DFT results

Crystal & Symmetry & Case & Functional & Remark & Result \\
\hline
dimerized 2×1 (100) surface of Si₀.₅Ge₀.₅ with one hydrogen atom chemisorbed on each dimer atom & - & band of the symmetric Hf-N stretch of N bonded to two C and Hf (mixed with the rock of CH3 bonded to N; symmetric N-C stretch of CH3 bonded to N; one mode per cell) at the reacting site after the step Si-H* + Hf(NMe2)4 → Si-Hf(NMe2)3* + HNMe2, 1.2 nm² supercell & r2SCAN+rVV10 & one random arrangement of the alloy; the product may have lower forms & harmonic vibrational frequency 539 cm⁻¹; harmonic frequency of the deuterated isotopologue (D replacing H) 478 cm⁻¹ \\
corundum (aluminum oxide) & - & carbon-on-oxygen substitution, μ_tot(q = -1) = 1 μB, μ_tot(q = -2) = 0 μB, q = -2 in a metastable atomic configuration & DD-r2SCAN & such values missed their lab check & 0 K emission peak width (FWHM) for capture of a CBM electron by the -1 charge state 0.77 eV; luminescence band width at 0 K for capture of a hole by the defect with charge -2 0.79 eV \\
o-hafnia & Pca2₁ & pair made of an aluminum-on-hafnium substitution and a tantalum-on-hafnium substitution, charge +1, spin 1/2, about C1 symmetry, nucleus: Hf with 7 O at 2.02 to 2.46 Å, 2.46 Å from the atom with the most spin & DD-PBE0 on HSE06 geometries & the electron may be partly the host's own & spin-up minus spin-down electron count in the atom's Voronoi cell -0.006 electrons \\
intermediate in the aqueous cleavage of the Si-C bond of Si(OH)2F-CH2SiH3 (a cluster model of SiC or SiCO) by water (helped by ethylenediamine) & - & 3 further explicit waters, etchant at 1 mol/L, associative path; at this point: adduct & ωB97M-V/SMD//B3LYP-D4 & - & WBI of the Si–C bond to the leaving group 0.71; IAO charge on the central Si atom 1.81 e; leaving-carbon IAO charge -1.12 e \\